Simulation summary

r²SCAN+D4 gives a (0001) slab of rhombohedral Bi3Se4 in R-3m a specific surface energy of 0.13 J/m^2.

the study of a defect in HSE06 (with r²SCAN+rVV10's lattice and size correction) predicts that F_i in tetragonal Ga2InAg3Se6 in I-4 has a donor ionisation energy E_C − E_D calculated with HSE06 of 1.01 eV, a defect acceptor ionization energy E_A − E_V calculated with HSE06 of 0.29 eV and a HSE06 depth of the defect's deepest level from the nearer band edge of 0.29 eV.

r²SCAN+rVV10 predicts that 2H delafossite InAgO2 has a magnetic moment of 0.00 Bohr magnetons per atom.

r2SCAN gives cubic GaSc3O6 in Ia-3 an electronic contribution to the dielectric constant from r2SCAN of 4.23.

optB86b-vdW predicts that monoclinic TiScSe4 in P2/m has a V/N of 22.7 Å^3/atom.

r²SCAN+U gives a (010) slab of wolframite-type MoNiO4 in P2/c (on: cation) an E_ads (H2O, metal/metalloid ion site) of -0.97 eV, an E_ads (NH3, metal/metalloid ion site) of -1.21 eV and a ΔΔE_ads(H2O − NH3) at a metal/metalloid ion site of 0.24 eV.

r²SCAN+rVV10 predicts that 1T-NbS2 has a G of 33 GPa and a Young's modulus of 80 GPa.

r2SCAN predicts that orthorhombic AlPt2Ba in Pnma has a formation energy of -0.85 eV/atom.

r2SCAN gives KNaSi2O5 in P21/c a magnetic moment of 0.00 Bohr magnetons per atom.

r²SCAN+rVV10 predicts that tetragonal ZnMgS2 in P-4m2 has a V/N of 20.9 Å^3/atom.

r2SCAN predicts that monoclinic IrLaO4 in P2_1/c (remark: the magnetic order is undecided) has a site magnetic moment (max.) of 0.80 μB, a saturation magnetic polarisation J_s of 0.00 T, a magnitude of the spin polarisation P at the Fermi energy of 0.00 % and a magnetic energy difference ΔE = E_other − E_FM (lowest-energy other order) of -1 meV per magnetic atom.

r²SCAN+rVV10 gives Y3AsTe2 in I4/mmm a theoretical band gap of 0.00 eV.

r2SCAN predicts that monoclinic V2Ni2O7 in P2_1/c has a G of 60 GPa and a Young's modulus of 154 GPa.

r²SCAN+rVV10 gives monoclinic Sc5Ge2 in C2/c (remark: the magnetic order is undecided) a site magnetic moment (max.) of 0.29 μB, a saturation magnetic polarisation J_s of 0.00 T, a magnitude of the spin polarisation P at the Fermi energy of 0.00 % and a magnetic energy difference ΔE = E_other − E_FM (lowest-energy other order) of -3 meV per magnetic atom.

HSE06, as a correction to r²SCAN+rVV10 gives the (110) surface of zircon-type ScVO4 in I41/amd (against: InP) a HSE06-calculated ionization energy (IE) of 8.95 eV and a depth of the HSE06 conduction band minimum below the vacuum level of 4.78 eV.

r2SCAN predicts that monoclinic W2Ba2N5 in C2/m has a density of 7.80 g/cm^3, a formation energy with respect to competing phases of -37 meV per atom, an energy of cohesion of 5.80 eV/atom and an electronic DOS g(E_F) of 0.12 per eV per atom.

r2SCAN gives cubic SnGd3N in Pm-3m a density of 8.79 g/cm^3, an energy of cohesion of 5.16 eV/atom and an electronic DOS g(E_F) of 0.435 per eV per atom.

r2SCAN gives TiGe2O6 in P42/mnm a G of 137 GPa and a Young's modulus of 347 GPa.

r²SCAN+rVV10 predicts that Zr3AsTe3 in P63/m has a bulk modulus B_0 of 52 GPa.

r2SCAN gives a (114) slab of orthorhombic Ga3Ca3Si2 in Cmcm a work function φ of 3.53 eV.

r²SCAN+rVV10 gives a (0001) slab of rhombohedral Pd3Te8 in R-3 a work function φ of 4.79 eV.

r2SCAN predicts that the (112) surface of MgPdAl in Imma has a work function φ of 4.23 eV.

a search for hops corrected in HSE06 (with a learned potential, which alone relaxed some or all structures) predicts that NaReO4 in I41/a (remark: here with no correction for the supercell's size) has an energy barrier for interstitial hydrogen migration in three dimensions with the HSE06 hybrid functional of 0.401 eV.

r²SCAN+rVV10 gives tetragonal Sn2Ir2Ba in P4/nmm a bulk modulus B_0 of 111 GPa.